Relaxed structures from a DFT study of interstitial H near the interface of nitrided SiO2 on Si(110)

They can include metastable forms and reference structures, such as a clean host or a free molecule. Learned potentials proposed many of the starting structures, and made any amorphous part.

A periodic cell (H5N8O68Si155, charge -1), relaxed in r2SCAN:
236
Lattice="10.8886 0 0 0 11.5491 0 -0.726 -0.4287 31.4864" pbc="T T T"
Si 1.357 7.743 0.531
Si 2.579 5.618 0.679
Si 7.767 1.74 0.892
Si 7.968 5.483 0.918
Si 6.675 7.464 0.918
Si 2.821 9.518 0.886
Si 6.551 11.31 0.917
Si 2.347 1.864 1.041
Si 7.971 9.417 1.015
Si 1.247 11.319 0.971
Si 1.101 3.853 1.076
Si 6.52 3.664 1.175
Si 10.794 7.594 2.593
Si 9.335 1.758 2.709
Si 3.844 5.692 2.739
Si 9.358 5.695 2.802
Si 5.309 7.522 2.847
Si 3.791 1.752 2.925
Si 10.618 3.734 2.919
Si 3.967 9.459 2.901
Si 9.363 9.472 2.893
Si 5.228 11.407 2.865
Si 10.737 11.393 2.876
Si 5.11 3.716 2.983
Si 1.137 7.572 4.647
Si 7.984 1.792 4.679
Si 2.493 5.657 4.682
Si 7.982 5.665 4.739
Si 1.152 3.712 4.784
Si 6.615 3.727 4.779
Si 6.619 7.563 4.785
Si 2.516 9.472 4.753
Si 7.979 9.484 4.796
Si 1.156 11.402 4.819
Si 6.628 11.424 4.753
Si 2.495 1.777 4.855
Si 9.319 1.799 6.641
Si 3.869 5.646 6.622
Si 10.679 7.574 6.618
Si 3.895 1.797 6.734
Si 5.254 3.729 6.697
Si 10.683 3.723 6.695
Si 9.325 5.646 6.675
Si 5.234 7.568 6.681
Si 3.877 9.494 6.677
Si 9.315 9.492 6.722
Si 5.252 11.416 6.684
Si 10.671 11.414 6.716
Si 2.523 1.8 8.65
Si 7.956 1.8 8.579
Si 1.158 3.724 8.605
Si 6.6 3.731 8.615
Si 2.514 5.652 8.559
Si 7.964 5.655 8.608
Si 1.149 7.576 8.56
Si 6.59 7.571 8.608
Si 2.511 9.502 8.596
Si 7.952 9.495 8.64
Si 1.153 11.428 8.627
Si 6.594 11.422 8.626
Si -0.208 -0.119 10.546
Si 9.319 1.803 10.508
Si -0.205 3.728 10.518
Si 5.229 3.735 10.524
Si 3.862 5.658 10.493
Si 9.322 5.658 10.539
Si -0.205 7.585 10.511
Si 5.223 7.583 10.519
Si 3.862 9.506 10.525
Si 5.229 -0.122 10.562
Si 3.874 1.805 10.579
Si 9.316 9.507 10.561
Si 7.944 1.802 12.426
Si 1.148 3.728 12.439
Si 6.593 3.731 12.43
Si 2.504 5.667 12.417
Si 6.587 7.597 12.435
Si 1.146 -0.111 12.474
Si 6.585 -0.112 12.499
Si 2.517 1.801 12.513
Si 7.944 5.671 12.461
Si 1.14 7.593 12.451
Si 2.512 9.518 12.455
Si 7.954 9.516 12.493
Si -0.284 3.728 14.299
Si 5.209 3.72 14.325
Si 3.902 5.671 14.308
Si -0.226 -0.104 14.387
Si 9.27 1.79 14.363
Si 9.293 5.673 14.399
Si -0.228 7.604 14.387
Si 5.243 7.618 14.357
Si 9.311 9.533 14.426
Si 3.896 9.552 14.363
Si 5.277 -0.106 14.482
Si 3.861 1.791 14.469
Si 2.469 5.648 16.148
Si 6.555 3.707 16.221
Si 1.088 3.755 16.162
Si 1.249 7.634 16.22
Si 6.676 7.65 16.228
Si 7.93 1.81 16.31
Si 7.893 5.653 16.312
Si 2.529 9.591 16.26
Si 1.057 -0.112 16.358
Si 2.396 1.833 16.351
Si 8.059 9.543 16.431
Si 6.588 -0.144 16.494
Si 3.893 5.678 17.963
Si 5.215 7.59 18.004
Si 5.174 3.743 18.1
Si -0.189 3.812 18.096
Si 9.397 5.74 18.101
Si 9.302 1.906 18.213
Si -0.024 7.536 18.151
Si 3.784 9.405 18.241
Si 3.692 1.801 18.311
Si 5.053 -0.069 18.376
Si -0.271 -0.029 18.36
Si 9.465 9.418 18.395
O 0.934 3.999 19.3
O 6.281 4.1 19.299
H 8.418 1.984 19.409
O 3.16 5.888 19.42
O 2.733 8.907 19.414
O 5.96 7.501 19.462
O 0.705 0.284 19.64
O 9.018 5.989 19.71
O 8.588 9.06 19.741
N 0.618 7.128 19.758
O 5.608 0.426 19.894
N 3.136 1.419 19.983
Si 1.818 8.116 20.526
Si 1.62 1.065 20.726
Si 10.243 6.398 20.746
Si 4.624 1.325 20.884
Si 1.028 3.961 20.931
Si 5.952 4.149 20.898
Si 3.401 5.751 21.025
O 4.978 2.889 21.112
Si 5.88 7.231 21.053
O 0.867 2.396 21.301
N 5.137 5.643 21.314
Si 8.519 8.565 21.301
O 1.078 9.309 21.316
O 2.502 4.462 21.429
N -0.237 4.944 21.586
O 7.372 7.45 21.566
O 7.298 3.813 21.719
N 2.768 7.21 21.696
O 9.796 7.636 21.7
O 5.055 8.4 21.818
O 1.866 0.141 22.014
O 7.973 1.125 21.971
O 8.316 9.917 22.125
O 4.682 0.707 22.362
Si 1.572 10.203 22.579
Si 7.746 2.575 22.698
Si 3.762 8.185 22.779
Si 8.141 -0.234 22.931
O 2.996 9.566 23.068
Si 10.016 4.529 23.156
O 9.16 3.141 23.274
Si 5.589 0.843 23.712
O 6.474 2.25 23.716
O 9.027 5.692 23.682
O 0.491 10.142 23.708
O 6.695 11.208 23.72
O 9.4 0.065 23.828
O 0.505 4.431 24.02
O 4.289 7.592 24.199
O 6.816 6.883 24.588
O 4.506 0.71 24.924
Si 10.28 10.523 24.883
Si 8.25 6.221 25.012
H 8.988 9.831 25.151
Si 5.354 6.985 25.273
Si 0.969 5.096 25.416
O 0.908 6.721 25.419
O 4.801 5.526 25.657
O 9.197 7.322 25.701
O -0.036 0.261 25.787
O 2.424 4.492 25.833
H 7.957 5.102 25.916
O 0.129 9.267 25.965
Si -0.188 7.728 26.169
Si 4.179 -0.06 26.311
O 4.969 10.1 26.297
O -0.213 4.651 26.437
Si 3.858 4.649 26.602
O 5.512 7.716 26.727
O 2.647 11.111 26.73
O 4.742 3.301 26.858
Si -0.448 0.722 27.246
Si 5.6 9.16 27.436
O 8.918 0.18 27.485
O 4.804 0.799 27.527
O -0.391 2.309 27.529
O 7.117 9.651 27.69
Si -0.18 3.87 27.829
O -0.131 7.33 27.765
Si 4.915 2.285 28.11
O 3.571 5.297 28.07
Si 1.898 10.71 28.127
O 0.592 0.071 28.328
Si 8.191 10.621 28.39
O 1.243 4.184 28.522
O 1.575 9.157 28.464
O 9.564 4.465 28.82
O 4.784 9.201 28.868
O 6.263 2.266 29.015
Si 0.776 7.838 28.982
O 9.334 9.661 29.016
O 3.685 2.682 29.07
Si 2.344 5.198 29.132
O 2.961 11.06 29.341
O 1.866 6.712 29.359
O 7.443 -0.081 29.562
O 8.662 2.307 29.868
Si 7.294 1.471 30.011
Si 3.984 10.005 30.041
Si 9.135 3.808 30.226
H 2.702 0.94 30.489
N -0.08 7.983 30.501
Si 9.682 9.282 30.538
Si 3.454 3.059 30.621
N 2.684 4.607 30.717
O 8.048 4.748 30.981
O 4.974 10.875 30.983
O 3.131 9.061 31.063
N 2.627 1.693 31.17
O -0.476 3.599 31.172
H 5.062 7.079 31.206
O 8.299 8.861 31.248
O -0.58 10.611 31.25
O 4.896 3.284 31.297

A periodic cell (H5N8O68Si155, charge -1), relaxed in r2SCAN:
236
Lattice="10.8886 0 0 0 11.5491 0 -0.726 -0.4287 31.4864" pbc="T T T"
Si 1.336 7.806 0.53
Si 2.552 5.683 0.689
Si 7.769 1.811 0.872
Si 7.976 5.55 0.925
Si 6.678 7.524 0.916
Si 2.818 9.566 0.898
Si 6.55 11.386 0.941
Si 7.961 9.489 1.017
Si 1.263 11.383 0.995
Si 2.362 1.925 1.062
Si 1.094 3.9 1.087
Si 6.522 3.734 1.17
Si 10.789 7.643 2.596
Si 9.331 1.806 2.701
Si 3.839 5.741 2.739
Si 9.358 5.742 2.812
Si 5.313 7.565 2.846
Si 3.801 1.802 2.939
Si 10.613 3.778 2.927
Si 3.97 9.501 2.907
Si 9.361 9.521 2.892
Si 10.737 11.442 2.885
Si 5.229 11.455 2.884
Si 5.113 3.768 2.982
Si 1.138 7.609 4.646
Si 7.983 1.826 4.673
Si 2.493 5.694 4.682
Si 7.983 5.7 4.744
Si 1.153 3.748 4.786
Si 6.617 3.763 4.778
Si 6.62 7.597 4.785
Si 2.518 9.508 4.755
Si 7.981 9.517 4.796
Si 1.159 11.439 4.823
Si 6.631 11.457 4.764
Si 2.495 1.814 4.86
Si 9.321 1.823 6.635
Si 3.87 5.669 6.619
Si 10.682 7.598 6.615
Si 3.897 1.82 6.735
Si 10.684 3.746 6.695
Si 5.255 3.752 6.694
Si 9.328 5.67 6.676
Si 5.235 7.591 6.68
Si 3.879 9.516 6.677
Si 9.318 9.514 6.721
Si 5.253 11.438 6.688
Si 10.671 11.437 6.715
Si 1.156 -0.111 8.623
Si 6.598 -0.117 8.625
Si 2.525 1.81 8.646
Si 7.958 1.81 8.571
Si 1.161 3.734 8.602
Si 6.604 3.741 8.609
Si 2.516 5.663 8.553
Si 7.966 5.666 8.604
Si 1.153 7.587 8.555
Si 6.593 7.581 8.605
Si 2.513 9.513 8.593
Si 7.954 9.505 8.636
Si -0.207 -0.123 10.537
Si 9.322 1.799 10.499
Si -0.203 3.725 10.511
Si 5.232 3.731 10.515
Si 3.867 5.654 10.483
Si 9.325 5.655 10.532
Si -0.202 7.581 10.502
Si 5.227 7.579 10.515
Si 3.867 9.502 10.517
Si 5.233 -0.127 10.557
Si 3.878 1.801 10.57
Si 9.319 9.502 10.555
Si 7.947 1.784 12.415
Si 1.151 3.711 12.43
Si 6.598 3.712 12.418
Si 2.507 5.648 12.404
Si 1.146 7.574 12.439
Si 6.59 7.579 12.431
Si 2.516 9.499 12.443
Si 1.151 -0.132 12.459
Si 6.591 -0.133 12.492
Si 2.519 1.782 12.497
Si 7.947 5.653 12.453
Si 7.959 9.495 12.487
Si 9.279 1.755 14.347
Si -0.281 3.697 14.29
Si 5.213 3.687 14.308
Si 3.906 5.638 14.29
Si -0.223 -0.139 14.367
Si 3.867 1.756 14.443
Si 9.297 5.644 14.387
Si -0.219 7.568 14.374
Si 5.245 7.585 14.353
Si 3.898 9.517 14.351
Si 9.317 9.495 14.42
Si 5.279 -0.142 14.469
Si 1.1 3.706 16.147
Si 2.485 5.596 16.134
Si 6.575 3.66 16.192
Si 1.254 7.579 16.209
Si 6.662 7.605 16.237
Si 2.526 9.541 16.242
Si 1.064 -0.159 16.33
Si 2.407 1.785 16.319
Si 7.936 1.757 16.288
Si 7.892 5.612 16.295
Si 8.056 9.49 16.422
Si 6.594 -0.196 16.477
Si 3.922 5.594 17.942
Si 5.196 7.536 18.019
Si -0.184 3.734 18.075
Si 5.23 3.678 18.083
Si 9.396 5.656 18.08
Si -0.042 7.463 18.125
Si 9.304 1.835 18.19
Si 3.759 9.352 18.23
Si -0.275 -0.104 18.318
Si 3.73 1.756 18.252
Si 5.059 -0.136 18.353
Si 9.457 9.346 18.384
O 0.918 3.902 19.297
O 6.342 3.98 19.293
H 8.432 1.911 19.397
O 3.153 5.731 19.381
O 2.674 8.885 19.39
O 5.919 7.455 19.484
O 0.712 0.197 19.595
O 9.027 5.877 19.696
N 0.602 7.049 19.725
O 8.603 8.995 19.751
O 5.605 0.35 19.883
N 3.147 1.384 19.907
Si 1.798 8.033 20.493
Si 1.651 0.991 20.643
Si 10.255 6.287 20.728
Si 4.606 1.256 20.849
Si 1.032 3.854 20.926
Si 6.001 4.022 20.896
Si 3.41 5.624 20.988
O 4.97 2.809 21.087
Si 5.868 7.12 21.072
O 0.875 2.279 21.285
N 5.16 5.514 21.275
Si 8.524 8.435 21.288
O 2.508 4.343 21.416
O 1.06 9.197 21.36
O 7.381 7.326 21.527
N -0.226 4.839 21.587
N 2.752 7.099 21.591
O 7.339 3.56 21.701
O 9.808 7.523 21.684
O 2.01 0.031 21.875
O 5.047 8.25 21.881
O 8.335 9.76 22.169
O 4.642 0.65 22.334
O 8.249 0.905 22.305
Si 1.678 10.145 22.516
Si 7.818 2.423 22.79
Si 3.706 7.976 22.778
O 3.003 9.415 23.075
Si 8.05 11.025 23.116
Si 10.047 4.486 23.185
O 9.198 3.082 23.36
Si 5.517 0.743 23.7
O 6.487 2.093 23.723
O 9.053 5.646 23.666
O 0.62 10.4 23.677
O 6.538 11.036 23.695
O 0.537 4.46 24.055
O 3.993 7.114 24.079
O 9.04 10.89 24.375
O 6.756 6.656 24.45
H 5.559 8.636 24.736
O 4.446 0.644 24.914
Si -0.358 10.614 24.918
Si 8.15 6.09 24.961
Si 5.357 7.228 25.181
Si 0.982 5.219 25.416
O 0.771 6.847 25.372
O 9.014 7.265 25.694
O 0.054 0.391 25.761
O 4.895 5.712 25.785
O 2.447 4.718 25.867
H 7.988 4.942 25.864
O -0.252 9.301 25.861
Si -0.405 7.707 26.142
Si 4.156 -0.048 26.355
O -0.182 4.774 26.465
O 4.959 10.145 26.468
Si 3.912 4.844 26.624
O 2.608 11.113 26.729
O 4.699 3.418 26.855
O 5.619 7.698 26.861
Si -0.42 0.82 27.246
O 8.972 0.209 27.412
O 4.716 0.917 27.511
O -0.419 2.402 27.486
Si 5.659 9.14 27.509
O -0.266 7.458 27.745
O 7.172 9.711 27.702
Si -0.161 3.955 27.833
Si 4.866 2.399 28.088
O 3.584 5.386 28.137
Si 1.903 10.757 28.155
O 0.618 0.168 28.318
O 1.489 9.214 28.415
Si 8.218 10.703 28.377
O 1.27 4.184 28.526
O 9.608 4.559 28.842
O 6.222 2.346 28.992
Si 0.69 7.9 28.96
O 4.872 9.226 28.975
O 9.38 9.786 29.033
O 3.657 2.767 29.084
Si 2.328 5.251 29.133
O 1.744 6.737 29.298
O 2.97 11.064 29.355
O 7.461 0.031 29.513
O 8.629 2.412 29.819
Si 7.267 1.57 29.978
Si 4.013 10.034 30.078
Si 9.143 3.884 30.228
H 2.737 1.009 30.518
N -0.11 8.058 30.506
Si 3.445 3.144 30.632
Si 9.678 9.378 30.556
N 2.657 4.684 30.732
O 8.074 4.832 30.996
O 4.946 10.958 31.027
O 3.133 9.093 31.083
N 2.638 1.766 31.19
O -0.487 3.6 31.182
H 5.068 7.123 31.203
O 8.278 8.974 31.237
O 4.89 3.381 31.3
O -0.569 10.692 31.276

A periodic cell (H5N8O68Si155, charge -1), relaxed in r2SCAN:
236
Lattice="10.8886 0 0 0 11.5491 0 -0.726 -0.4287 31.4864" pbc="T T T"
Si 1.317 7.77 0.515
Si 2.501 5.627 0.631
Si 7.767 1.839 0.874
Si 6.663 7.583 0.944
Si 2.823 9.526 0.884
Si 6.553 11.399 0.893
Si 2.389 1.893 1.049
Si 1.046 3.819 1.031
Si 8.042 5.687 0.982
Si 7.975 9.524 1.032
Si 1.282 11.346 0.955
Si 6.594 3.812 1.104
Si 10.795 7.642 2.61
Si 9.33 1.805 2.695
Si 3.794 5.728 2.704
Si 5.27 7.565 2.842
Si 5.22 11.458 2.84
Si 3.82 1.824 2.928
Si 5.142 3.803 2.913
Si 10.618 3.776 2.922
Si 9.368 5.753 2.89
Si 3.951 9.507 2.908
Si 9.374 9.526 2.899
Si 10.749 11.445 2.853
Si 7.976 1.83 4.66
Si 2.486 5.696 4.676
Si 1.142 7.62 4.651
Si 6.62 11.462 4.732
Si 2.507 1.831 4.85
Si 1.149 3.753 4.785
Si 6.609 3.77 4.752
Si 7.973 5.705 4.785
Si 6.602 7.597 4.774
Si 2.513 9.523 4.759
Si 7.969 9.52 4.784
Si 1.163 11.457 4.8
Si 9.309 1.832 6.625
Si 3.867 5.676 6.609
Si 10.677 7.609 6.614
Si 3.896 1.828 6.73
Si 5.251 3.759 6.675
Si 10.676 3.752 6.691
Si 9.325 5.68 6.699
Si 5.228 7.601 6.674
Si 3.876 9.529 6.676
Si 9.31 9.525 6.708
Si 5.252 11.448 6.67
Si 10.666 11.451 6.693
Si 2.51 5.673 8.544
Si 1.146 -0.1 8.607
Si 6.593 -0.106 8.611
Si 2.518 1.819 8.637
Si 7.953 1.822 8.564
Si 1.155 3.743 8.596
Si 6.598 3.752 8.596
Si 7.959 5.677 8.616
Si 1.148 7.599 8.551
Si 6.588 7.594 8.597
Si 2.507 9.526 8.588
Si 7.95 9.518 8.627
Si -0.214 -0.109 10.525
Si 5.228 -0.113 10.544
Si 9.315 1.814 10.492
Si -0.209 3.738 10.507
Si 5.226 3.744 10.503
Si 3.86 5.667 10.475
Si 9.32 5.668 10.536
Si -0.208 7.595 10.498
Si 5.219 7.594 10.505
Si 3.86 9.517 10.512
Si 9.313 9.516 10.547
Si 3.872 1.814 10.56
Si 1.143 -0.114 12.448
Si 7.942 1.8 12.408
Si 1.145 3.727 12.426
Si 6.591 3.728 12.411
Si 2.501 5.664 12.398
Si 1.14 7.591 12.434
Si 6.582 7.595 12.419
Si 2.508 9.517 12.438
Si 6.585 -0.117 12.479
Si 2.513 1.798 12.487
Si 7.939 5.669 12.451
Si 7.951 9.511 12.477
Si 9.272 1.774 14.341
Si -0.288 3.716 14.287
Si 5.205 3.706 14.303
Si 3.897 5.655 14.287
Si 5.235 7.603 14.337
Si 3.89 9.536 14.345
Si -0.229 -0.123 14.358
Si 3.86 1.775 14.433
Si 9.291 5.662 14.382
Si -0.224 7.586 14.37
Si 9.311 9.512 14.409
Si 5.272 -0.123 14.456
Si 1.086 3.727 16.149
Si 2.475 5.613 16.134
Si 6.564 3.683 16.191
Si 1.25 7.599 16.207
Si 6.655 7.626 16.213
Si 2.529 9.557 16.245
Si 1.057 -0.145 16.323
Si 2.392 1.804 16.302
Si 7.927 1.782 16.28
Si 7.883 5.635 16.285
Si 8.051 9.508 16.411
Si 6.591 -0.175 16.46
Si 3.909 5.617 17.944
Si 5.202 7.545 18
Si 5.212 3.697 18.081
Si -0.2 3.764 18.078
Si 9.382 5.687 18.07
Si -0.039 7.481 18.126
Si 3.715 1.775 18.227
Si 9.29 1.86 18.184
Si 3.771 9.366 18.234
Si -0.291 -0.08 18.304
Si 5.056 -0.107 18.328
Si 9.452 9.363 18.375
O 0.883 3.963 19.315
O 6.305 3.99 19.312
H 8.419 1.927 19.392
O 3.161 5.771 19.399
O 5.968 7.416 19.445
O 2.69 8.887 19.398
O 0.689 0.232 19.584
O 9.011 5.913 19.687
N 0.602 7.063 19.734
O 8.593 9.002 19.739
O 5.608 0.413 19.844
N 3.13 1.406 19.881
Si 1.794 8.055 20.496
Si 1.631 1.036 20.619
Si 10.238 6.307 20.722
Si 4.588 1.277 20.826
Si 0.988 3.896 20.944
Si 5.961 4.028 20.911
Si 3.398 5.658 21.004
Si 5.884 7.134 21.035
O 4.907 2.837 21.111
O 0.855 2.317 21.275
N 5.149 5.543 21.302
Si 8.534 8.458 21.28
O 1.056 9.232 21.341
O 2.461 4.405 21.439
O 7.378 7.359 21.546
N -0.289 4.863 21.605
N 2.758 7.14 21.626
O 7.287 3.549 21.721
O 9.808 7.54 21.686
O 5.061 8.308 21.789
O 1.987 0.087 21.858
O 8.4 9.785 22.157
O 4.648 0.611 22.28
O 8.264 0.919 22.321
Si 1.669 10.199 22.485
Si 3.743 8.088 22.716
Si 7.77 2.412 22.811
O 3.03 9.505 23.01
Si 8.085 11.031 23.119
Si 9.933 4.536 23.195
O 9.118 3.12 23.396
O 8.882 5.679 23.649
O 0.618 10.412 23.65
O 6.554 10.974 23.634
Si 5.497 0.655 23.668
O 6.441 2.031 23.723
O 0.412 4.517 24.073
O 4.139 7.407 24.103
O 9.064 10.901 24.387
O 6.68 6.953 24.599
O 4.409 0.459 24.84
Si -0.318 10.662 24.918
Si 8.096 6.256 24.969
Si 5.188 6.97 25.284
O 0.785 6.827 25.414
Si 0.919 5.192 25.452
O 4.831 5.422 25.593
O 9.059 7.397 25.587
O 0.131 0.473 25.691
O 2.387 4.625 25.829
H 7.871 5.154 25.913
O -0.159 9.35 25.866
Si -0.366 7.762 26.138
Si 4.208 -0.321 26.27
O 5.274 10.072 26.346
O -0.214 4.729 26.517
Si 3.853 4.652 26.589
O 2.701 10.665 26.647
O 5.039 7.746 26.65
O 4.66 3.259 26.834
Si -0.339 0.81 27.212
O 9.095 0.117 27.306
O 4.397 0.786 27.411
O -0.467 2.373 27.605
Si 5.817 9.017 27.566
O -0.319 7.444 27.725
H 6.931 8.069 27.85
Si -0.122 3.923 27.898
Si 4.759 2.183 28.047
O 3.608 5.32 28.06
O 6.871 10.325 28.083
Si 1.97 10.615 28.104
O 0.765 0.142 28.192
O 1.371 4.066 28.464
O 1.448 9.135 28.474
Si 8.288 10.859 28.463
O 6.09 1.895 28.914
O 4.76 9.082 28.902
O 9.811 4.681 28.968
Si 0.65 7.817 28.958
O 9.33 9.716 28.996
O 3.651 2.722 29.078
Si 2.367 5.181 29.093
O 1.699 6.63 29.231
O 2.976 10.985 29.34
O 8.155 0.386 29.682
O 8.056 3.07 29.78
Si 7.274 1.689 30.004
Si 4.039 9.95 30.03
Si 9.125 4.115 30.309
H 2.816 0.98 30.543
N -0.148 7.98 30.495
Si 9.671 9.337 30.517
Si 3.505 3.116 30.625
N 2.679 4.643 30.705
O 5.033 10.875 30.936
O 3.171 9.063 31.109
N 2.75 1.726 31.235
O -0.665 3.324 31.195
O 4.981 3.415 31.209
O 8.38 5.259 31.184
H 5.102 7.135 31.199
O -0.509 10.632 31.215
O 8.289 8.981 31.259

A periodic cell (H5N8O68Si155, charge -1), relaxed in r2SCAN:
236
Lattice="10.8886 0 0 0 11.5491 0 -0.726 -0.4287 31.4864" pbc="T T T"
Si 1.335 7.747 0.519
Si 2.538 5.616 0.679
Si 7.746 1.741 0.847
Si 7.951 5.484 0.938
Si 6.66 7.463 0.935
Si 2.814 9.505 0.885
Si 6.541 11.308 0.914
Si 7.954 9.417 1.043
Si 1.251 11.317 1.003
Si 2.342 1.863 1.07
Si 1.075 3.839 1.083
Si 6.498 3.663 1.156
Si 10.784 7.595 2.593
Si 9.314 1.757 2.686
Si 3.824 5.687 2.735
Si 9.348 5.696 2.813
Si 3.788 1.752 2.941
Si 10.6 3.73 2.927
Si 5.293 7.514 2.857
Si 3.961 9.455 2.9
Si 9.357 9.472 2.911
Si 5.22 11.406 2.865
Si 10.726 11.397 2.891
Si 5.101 3.716 2.977
Si 1.132 7.572 4.645
Si 7.977 1.79 4.666
Si 2.485 5.654 4.683
Si 7.977 5.665 4.746
Si 1.144 3.71 4.785
Si 6.611 3.727 4.772
Si 6.611 7.56 4.79
Si 2.51 9.473 4.751
Si 7.972 9.481 4.806
Si 1.151 11.404 4.827
Si 6.623 11.422 4.751
Si 2.489 1.777 4.864
Si 9.317 1.799 6.631
Si 3.867 5.644 6.62
Si 10.681 7.574 6.617
Si 3.897 1.797 6.734
Si 5.255 3.73 6.692
Si 10.681 3.722 6.697
Si 9.326 5.647 6.677
Si 5.231 7.567 6.686
Si 3.876 9.493 6.675
Si 9.314 9.489 6.727
Si 5.251 11.415 6.682
Si 10.667 11.413 6.719
Si 2.527 1.799 8.645
Si 7.96 1.8 8.571
Si 1.163 3.723 8.603
Si 6.606 3.731 8.608
Si 2.518 5.651 8.558
Si 7.968 5.655 8.607
Si 1.155 7.576 8.557
Si 6.593 7.57 8.61
Si 2.516 9.502 8.595
Si 7.955 9.493 8.642
Si 1.158 11.427 8.622
Si 6.6 11.42 8.62
Si -0.2 -0.121 10.538
Si 9.328 1.802 10.499
Si -0.197 3.728 10.516
Si 5.239 3.735 10.516
Si 3.872 5.656 10.49
Si 9.332 5.658 10.533
Si -0.194 7.584 10.507
Si 5.232 7.581 10.524
Si 3.873 9.505 10.522
Si 5.241 -0.124 10.556
Si 3.886 1.804 10.564
Si 9.326 9.503 10.559
Si 7.956 1.801 12.416
Si 1.162 3.727 12.433
Si 6.609 3.731 12.42
Si 2.519 5.664 12.416
Si 1.16 7.591 12.444
Si 6.598 7.595 12.441
Si 1.163 -0.115 12.455
Si 6.602 -0.119 12.491
Si 2.532 1.799 12.491
Si 7.958 5.671 12.454
Si 2.53 9.515 12.454
Si 7.969 9.509 12.491
Si 9.289 1.787 14.348
Si -0.268 3.728 14.295
Si 5.231 3.72 14.315
Si 3.92 5.666 14.308
Si -0.212 -0.108 14.358
Si 3.888 1.786 14.431
Si 9.316 5.678 14.383
Si -0.199 7.598 14.38
Si 5.262 7.612 14.372
Si 3.912 9.544 14.368
Si 9.335 9.521 14.42
Si 5.297 -0.117 14.471
Si 1.114 3.745 16.152
Si 6.603 3.719 16.195
Si 2.501 5.633 16.158
Si 1.273 7.617 16.221
Si 1.08 -0.114 16.314
Si 2.43 1.83 16.298
Si 7.946 1.802 16.29
Si 7.929 5.66 16.299
Si 6.682 7.645 16.26
Si 2.537 9.582 16.261
Si 8.086 9.524 16.428
Si 6.621 -0.163 16.474
Si 3.929 5.668 17.979
Si 5.202 7.608 18.038
Si -0.155 3.773 18.091
Si 5.267 3.772 18.087
Si 9.436 5.706 18.087
Si 3.796 1.847 18.195
Si 9.313 1.884 18.191
Si 0.008 7.506 18.156
Si -0.262 -0.05 18.29
Si 5.084 -0.072 18.337
Si 3.763 9.418 18.261
Si 9.493 9.385 18.391
O 0.959 3.935 19.307
O 6.353 4.076 19.322
H 8.443 1.948 19.399
O 3.195 5.826 19.44
O 0.759 0.288 19.529
O 5.884 7.535 19.526
O 2.72 8.927 19.457
O 9.045 5.942 19.694
N 3.206 1.524 19.834
N 0.645 7.092 19.767
O 8.631 9.029 19.751
O 5.635 0.433 19.858
Si 1.73 1.069 20.55
Si 1.822 8.088 20.557
Si 10.272 6.322 20.738
Si 4.635 1.334 20.826
Si 1.054 3.891 20.941
Si 6.016 4.088 20.925
Si 3.432 5.697 21.047
O 4.97 2.889 21.108
Si 5.876 7.19 21.107
O 0.952 2.305 21.289
N 5.178 5.584 21.345
Si 8.545 8.472 21.289
O 1.06 9.249 21.406
O 2.509 4.428 21.456
O 7.397 7.365 21.532
O 2.252 0.022 21.639
N -0.238 4.852 21.567
O 7.345 3.588 21.717
N 2.798 7.178 21.697
O 9.823 7.556 21.696
O 5.093 8.334 21.951
O 8.314 9.79 22.16
O 4.717 0.701 22.303
O 8.229 0.92 22.303
Si 1.712 10.302 22.454
Si 7.824 2.438 22.797
Si 3.739 8.139 22.834
O 2.979 9.538 23.119
Si 8.071 11.045 23.132
Si 9.989 4.518 23.156
O 9.216 3.074 23.35
O 0.644 10.946 23.438
O 8.861 5.609 23.521
Si 5.54 0.771 23.699
O 6.559 11.056 23.736
O 6.503 2.123 23.752
O 0.442 4.579 24.051
O 4.166 7.552 24.277
O 9.094 10.885 24.353
O 6.686 6.819 24.471
Si -0.236 10.682 24.767
O 4.429 0.659 24.885
Si 8.137 6.167 24.876
O 0.217 9.225 25.25
Si 5.295 6.944 25.28
Si 0.843 5.282 25.468
O 0.718 6.866 25.494
O 9.061 7.286 25.507
O 4.776 5.489 25.696
O 0.061 0.374 25.78
H 7.862 5.043 25.784
O 2.314 4.654 25.864
Si -0.496 7.99 26.183
Si 4.138 -0.092 26.297
O 4.943 10.078 26.29
O -0.313 4.67 26.44
Si 3.755 4.673 26.614
O 5.528 7.697 26.711
O 2.61 11.072 26.723
O 4.567 3.267 26.821
H 9.566 9.079 26.838
Si -0.445 0.766 27.256
O 8.944 0.159 27.412
Si 5.595 9.14 27.423
O 4.752 0.79 27.498
O -0.44 2.341 27.551
O -0.194 7.323 27.741
O 7.102 9.649 27.67
Si -0.225 3.915 27.832
Si 4.824 2.282 28.08
O 3.554 5.296 28.108
Si 1.883 10.708 28.143
O 0.595 0.104 28.321
Si 8.194 10.62 28.34
O 1.483 9.167 28.404
O 1.211 4.205 28.508
O 9.551 4.505 28.858
Si 0.7 7.829 28.945
O 4.77 9.175 28.855
O 6.19 2.296 28.963
O 3.619 2.653 29.077
Si 2.3 5.219 29.137
O 9.31 9.73 29.084
O 2.95 11.03 29.346
O 1.819 6.732 29.356
O 7.4 -0.036 29.454
O 8.591 2.345 29.819
Si 7.233 1.494 29.944
Si 3.982 9.974 30.037
Si 9.107 3.814 30.237
H 2.702 0.937 30.523
N -0.105 7.999 30.505
Si 3.421 3.066 30.623
Si 9.663 9.3 30.577
N 2.636 4.606 30.717
O 8.044 4.763 31.01
O 4.973 10.844 30.974
O 3.118 9.039 31.057
N 2.628 1.69 31.204
O -0.519 3.525 31.184
H 5.054 7.08 31.218
O 4.87 3.318 31.281
O 8.285 8.858 31.284
O -0.594 10.619 31.301
